HfNbN2 (C2/m), (010) surface, 7.7 Å film
functional: PW91
work function Φ: 3.53 eV

intermetallic W₂Re (Fmmm), (001) face, 13.3 Å slab
functional: PBEsol
work function Φ: 5.04 eV

MnP-type NiSi (Pnma), (001) surface, 11.0 Å film
functional: PBEsol
work function Φ: 4.47 eV
measured: NiSi (Pnma): work function 4.82 eV

BiIn₂SbTe₆ (Cm), 2D sheet, 2-layer
functional: rev-vdW-DF2
remark: doubtful
work function Φ: 5.11 eV

FePdSi2 (P21), (001) surface, 9.3 Å film
functional: PBE
remark: doubtful
work function Φ: 4.68 eV

Hf₂TiN₃ (hafnium titanium nitride) (I4/mmm), (110) face, 4.5 Å slab
functional: PBE
work function Φ: 2.64 eV

CsCl-type MgLa, (110) face, 8.4 Å slab
functional: r2SCAN
work function Φ: 3.27 eV

W₂TiVO₈ (tungsten titanium vanadium oxide) (Cmmm), (010) face, 10.3 Å slab
functional: PBE
remark: doubtful
work function Φ: 4.93 eV